## β-silicon nitride, Au substitutional on Si (Au_Si), charge -2, spin 1/2, about C1 symmetry, nucleus: Si with 4 N at 1.67 to 1.75 Å, 3.14 Å from the atom with the most spin
hybrid DFT (HSE06) results
remark: the isotropic part lacks core polarization
²⁹Si A-tensor principal component of least magnitude: -1.06 MHz
median-magnitude eigenvalue of A(²⁹Si): 5.13 MHz
largest-magnitude principal value of the ²⁹Si hyperfine tensor: 5.56 MHz